Calculated properties

When α-As2Te3 (temperature: 300) is calculated with Boltzmann equation in PET-MAD (on a structure that the potential relaxed and DFT didn't), the mean lattice thermal conductivity at 300 K by the Boltzmann equation in a learned potential is 1.30 W/(m K), the lattice thermal conductivity in its best direction at 300 K by the Boltzmann equation in a learned potential is 3.00 W/(m K), the lattice thermal conductivity in its worst direction at 300 K by the Boltzmann equation in a learned potential is 0.40 W/(m K), the ratio of the best direction's lattice thermal conductivity to the worst's at 300 K by the Boltzmann equation in a learned potential is 7.83, the mean lattice thermal conductivity with one isotope of each element at 300 K by the Boltzmann equation in a learned potential is 1.30 W/(m K) and the mean width of the phonons, as a share of their frequency, at 300 K by the Boltzmann equation in a learned potential is 2.2 %. In experiments on it, the thermal conductivity is 0.025 W/(cm K) (300 K, lattice part).
When KCuTiSe3 [Cmc21] (temperature: 300) is calculated with Boltzmann equation in PET-MAD (on a structure that the potential relaxed and DFT didn't), the mean lattice thermal conductivity at 300 K by the Boltzmann equation in a learned potential is 1.30 W/(m K), the lattice thermal conductivity in its best direction at 300 K by the Boltzmann equation in a learned potential is 2.60 W/(m K), the lattice thermal conductivity in its worst direction at 300 K by the Boltzmann equation in a learned potential is 0.40 W/(m K), the ratio of the best direction's lattice thermal conductivity to the worst's at 300 K by the Boltzmann equation in a learned potential is 6.36, the mean lattice thermal conductivity with one isotope of each element at 300 K by the Boltzmann equation in a learned potential is 1.30 W/(m K) and the mean width of the phonons, as a share of their frequency, at 300 K by the Boltzmann equation in a learned potential is 4.5 %.
We ran Boltzmann equation in PET-MAD (on a structure that the potential relaxed and DFT didn't) on Ba4LaSbTe4 [R3m] (temperature: 300) and found that its mean lattice thermal conductivity at 300 K by the Boltzmann equation in a learned potential is 3.60 W/(m K), its mean lattice thermal conductivity with one isotope of each element at 300 K by the Boltzmann equation in a learned potential is 3.60 W/(m K), its mean width of the phonons, as a share of their frequency, at 300 K by the Boltzmann equation in a learned potential is 1.1 % and its free path beyond which half of the heat is carried at 300 K by the Boltzmann equation in a learned potential is 23.9 nm.
When CaSi2P2F2 [P3m1] (temperature: 300) is calculated with Boltzmann equation in PET-MAD, on a structure that the potential relaxed and DFT didn't, the mean lattice thermal conductivity at 300 K by the Boltzmann equation in a learned potential is 11.66 W/(m K), the lattice thermal conductivity in its best direction at 300 K by the Boltzmann equation in a learned potential is 17.00 W/(m K), the lattice thermal conductivity in its worst direction at 300 K by the Boltzmann equation in a learned potential is 0.98 W/(m K), the ratio of the best direction's lattice thermal conductivity to the worst's at 300 K by the Boltzmann equation in a learned potential is 17.41, the mean lattice thermal conductivity with one isotope of each element at 300 K by the Boltzmann equation in a learned potential is 11.84 W/(m K) and the mean width of the phonons, as a share of their frequency, at 300 K by the Boltzmann equation in a learned potential is 5.1 %.